Calculated properties

crystal  space group  theory  result
KTlBa2F8  P2/m  DFT (r2SCAN)  DOS effective mass md* of the conduction band 1.2 mₑ; CB effective density of states at 300 K 3.4e+19 per cm³; energy offset of the second conduction band from the first 3.72 eV; effective mass (holes) 4.8 mₑ; effective hole mass for density of states calculations 9.8 mₑ; NV (300 K) 7.7e+20 per cm³
AgBiTeSe  P6_3mc  r²SCAN+rVV10  n(Ag 4d) per atom summed over filled states 9.9; centroid of the occupied Ag 4d PDOS (E_VBM = 0) -3.62 eV; n(Bi 6s) per atom summed over filled states 2.0; centroid of the occupied Bi 6s PDOS (E_VBM = 0) -10.45 eV; n(Bi 6p) per atom summed over filled states 2.4; n(Te 5s) per atom summed over filled states 1.8
Ba2AgGa4Ge3  P-4m2  DFT (r2SCAN)  interband ε2 at 0.5 eV 75; interband ε2 at 0.75 eV 38; interband ε2 at 1 eV 31; interband ε2 at 1.25 eV 26; interband ε2 at 1.5 eV 28; interband ε2 at 2 eV 20
MgGaAlGe  R3m  DFT (r2SCAN)  first-neighbor distance r(Ga–Ge) 2.52 Å; first-neighbor distance r(Al–Ge) 2.59 Å; first-neighbor distance r(Mg–Ga) 2.85 Å